DFT results

## PrMoN2 (Pnma, #62)
r2SCAN results
remark: 4f moments left out
magnetic moment per atom: 0.00 μ_B/atom

## Rh15Te16 (P2/m, #10)
r2SCAN results
magnetic moment per atom: 0.00 μ_B/atom